DFT results

- ScTaO4(100) surface [I-4m2, No. 119], thickness t = 5.9 Å: SevenNet-0 (machine-learned potential) surface energy 0.84 J/m²